Within HSE06, the N-N pair (N_O–N_O) in monoclinic hafnium oxide (in its lowest form at each charge) (remark: the spin is unsure; the supercell may bias an open shell's anisotropy; not checked against measurements) is found to have a lowest principal value of the elastic dipole (positive if it expands the crystal) (charge +2, Fermi level at the valence band top) of 1.7 eV, a middle principal value of the elastic dipole (positive if it expands the crystal) (charge +2, Fermi level at the valence band top) of 6.1 eV and a highest principal value of the elastic dipole (positive if it expands the crystal) (charge +2, Fermi level at the valence band top) of 11.6 eV.

Within DD-PBE0 on HSE06 geometries, the C-Hf pair (C_Si–Hf_Si) in alpha-quartz silica (space group P3_221) (charge +1, spin 1/2, about C1 symmetry, nucleus: O with 2 Si at 1.60 to 1.62 Å, 2.52 Å from the atom with the most spin) is found to have an isotropic ¹⁷O hyperfine coupling a of -4.38 MHz, an axial ¹⁷O hyperfine coupling b (A∥ = a + 2b) of -8.70 MHz, a quadrupole coupling eQVzz/h of ¹⁷O of -5.17 MHz and a net spin on the atom (in its Voronoi cell) of 0.043 electrons.

A Mg-on-Al substitution (Mg_Al) in θ-alumina (space group C2/m) (charge 0, spin 1/2, on the Al site with 6 O at a mean 1.93 Å, about C1 symmetry, nucleus: O with 3 Al at 1.77 to 1.87 Å, 2.64 Å from the atom with the most spin) was studied in HSE06 (remark: HSE06, which gave the structure, may spread the hole too far), where its principal ¹⁷O hyperfine value (smallest in size) equals -0.07 MHz, its principal ¹⁷O hyperfine value (middle in size) equals -0.22 MHz, its principal ¹⁷O hyperfine value (largest in size) equals -28.0 MHz and its core-polarization part of the isotropic ¹⁷O hyperfine coupling equals 7.44 MHz.

A Zr atom (bonded to 4 N, and to 2 Ru of the surface) of intact adsorbed Zr(NEtMe)4 on pristine Ru(0001) (coverage 0.63 per nm²) was studied in PBEsol ΔSCF on r2SCAN+rVV10 geometries (remark: its lab check passed, but had no case like this; its calibration, in a metal, may not carry over; less sure for a transition metal in a compound), where its core-level Zr 3d5/2 binding energy (from the Fermi level, calibrated to one measured line) equals 179.77 eV.

Within rev-vdW-DF2, the band of the N-H stretch of NH bonded to Hf and Si (one mode per cell) at the reacting site after the step N-H* + Hf(NMe2)4 → N-Hf(NMe2)3* + HNMe2 on amorphous Si3N4 with 4.3 NH2/nm² and 4.3 NH/nm² (1.2 nm² cell) (remark: one small patch, and a learned potential made the glass; the product may have lower forms) is found to have a mean length of the stretching bonds of 1.028 Å.

Within r2SCAN+rVV10, C2H4 adsorbed on bare In0.5Ga0.5As(110) (coverage 0.69 per nm², intact) (remark: the alloy is an ordered stand-in) is found to have a net Bader charge on the adsorbate of 0.04 e and a vacuum level shift on adsorption of -0.31 eV.

WO(CH3O)2Cl2 + CH3OH → WO(CH3O)3Cl + HCl (gas-phase protonolysis) was studied in transition-state theory with Eckart tunneling on PW6B95-D3(BJ)//ωB97X-D3(BJ) (remark: the same calculation in ωB97M-V missed its lab check on rates; overstated, as the saddle lies below the reactants), where its log10 of the rate constant in cm³ molecule⁻¹ s⁻¹ (100 °C, high-pressure limit) equals -14.3, its log10 of the rate constant in cm³ molecule⁻¹ s⁻¹ (200 °C, high-pressure limit) equals -14.3, its log10 of the rate constant in cm³ molecule⁻¹ s⁻¹ (300 °C, high-pressure limit) equals -14.3 and its log10 of the rate constant in cm³ molecule⁻¹ s⁻¹ (400 °C, high-pressure limit) equals -14.3.

Within r2SCAN+rVV10//rev-vdW-DF2, CH3CH2CH3/Rh(100) (remark: the same calculation in rev-vdW-DF2 missed its lab check) is found to have an adsorption energy (negative if bound) of -0.59 eV and a formation energy (against CH4(g) and H2(g)) of 0.92 eV.

Within HSE06, Fe on Ga's site next to Zn on Ga's site in wurtzite GaN (space group P63mc) (charge -1, spin 5/2, about Cs symmetry, nucleus: Ga with 4 N at 1.94 to 1.95 Å, 3.19 Å from the atom with the most spin, mean of 2 alike, the higher in isotropic coupling's size of 2 such) (remark: the isotropic part lacks core polarization) is found to have a principal ⁶⁹Ga hyperfine value (smallest in size) of 5.18 MHz, a principal ⁶⁹Ga hyperfine value (middle in size) of 5.95 MHz and a principal ⁶⁹Ga hyperfine value (largest in size) of 8.26 MHz.

The O-O pair (O_N–O_N) in wurtzite aluminum nitride (charge -1, spin 1/2, about C1 symmetry, nucleus: Al with 4 N at 1.87 to 1.90 Å, 3.2 Å from the atom with the most spin) was studied in DD-PBE0 on HSE06 geometries (remark: this charge is never the stable one), where its quadrupole coupling eQVzz/h of ²⁷Al equals 2.17 MHz and its net spin on the atom (in its Voronoi cell) equals 0.009 electrons.

The B-F pair (B_Si–F_O) in zircon-type hafnium silicate (charge -1, spin 1/2, about Cs symmetry, nucleus: Si with 4 O at 1.65 to 1.70 Å, 2.55 Å from the atom with the most spin) was studied in HSE06 (remark: this charge is never the stable one), where its net spin on the atom (in its Voronoi cell) equals 0.157 electrons, its net s spin on the atom (in its PAW sphere) equals 0.014 electrons, its net p spin on the atom (in its PAW sphere) equals 0.037 electrons and its net d spin on the atom (in its PAW sphere) equals 0.025 electrons.